formula, space group, case, method, remark, result
CrN, I4/mmm, -4.5% biaxial strain in the (001) plane, CHGNet 0.3.0 (machine-learned potential), -, energy difference ΔE with respect to the unstrained lattice 25.60 meV atom⁻¹; mean in-plane normal stress in the tension-positive convention -11.34 GPa
Sc2PCl2I, -, "atomically thin sheet, +3% biaxial strain in its plane", PET-OMat-S (machine-learned potential), -, energy difference ΔE with respect to the unstrained lattice 9.046 meV atom⁻¹; mean in-plane 2D stress (positive = tensile) 1.973 N/m
alpha-AlF3, R-3c, +1.5% shear strain between [1-100] and [11-20], DFT-LDA, -, energy difference ΔE with respect to the unstrained lattice 0.568 meV atom⁻¹; stress in shear 1.175 GPa
Mg2Pb, "Fm-3m, No. 225", -0.75% biaxial strain in the (001) plane, PET-OMat-S (machine-learned potential), -, energy difference ΔE with respect to the unstrained lattice 0.558 meV atom⁻¹; mean in-plane normal stress in the tension-positive convention -0.425 GPa
Ge3Si, P-4m2, +3% shear strain between [100] and [001], GFN1-xTB (tight binding), -, energy difference ΔE with respect to the unstrained lattice 2.933 meV atom⁻¹; stress in shear 1.321 GPa
CdHgBr2I2, "P-4m2, No. 115", -3% biaxial strain in the (001) plane, PBE+D3(BJ), -, energy difference ΔE with respect to the unstrained lattice 4.452 meV atom⁻¹; mean in-plane normal stress in the tension-positive convention -0.652 GPa
HfPtS4, P2/m, +1.6% biaxial strain in the (001) plane, LDA (VWN), doubtful: it includes the strain energy of another functional's geometry, energy difference ΔE with respect to the unstrained lattice 7.986 meV atom⁻¹
wurtzite ZnO, P63mc, -1.5% uniaxial strain along [0001], PET-OMAD-S (machine-learned potential), -, energy difference ΔE with respect to the unstrained lattice 1.256 meV atom⁻¹; axial stress under uniaxial loading (tensile positive) -2.175 GPa
zincblende CdTe, -, +1% uniaxial strain along [111], MACE-MPA-0+D3(BJ) (machine-learned potential), -, energy difference ΔE with respect to the unstrained lattice 0.500 meV atom⁻¹; axial stress under uniaxial loading (tensile positive) 0.455 GPa
PbSiGe2, "R3m, No. 160", -1% biaxial strain in the (11-20) plane, GGA-PBE, -, energy difference ΔE with respect to the unstrained lattice 1.770 meV atom⁻¹; mean in-plane normal stress in the tension-positive convention -1.013 GPa
LiGaCl4, "C2/m, No. 12", "+3% uniaxial strain along [010], other dimensions held", PBE+D3(BJ), -, energy difference ΔE with respect to the unstrained lattice 3.479 meV atom⁻¹; axial stress under uniaxial loading (tensile positive) 1.832 GPa
half-Heusler TiNiSi, -, -2.4% biaxial strain in the (110) plane, PET-MAD-S 1.6 (machine-learned potential), -, energy difference ΔE with respect to the unstrained lattice 19.05 meV atom⁻¹; mean in-plane normal stress in the tension-positive convention -9.515 GPa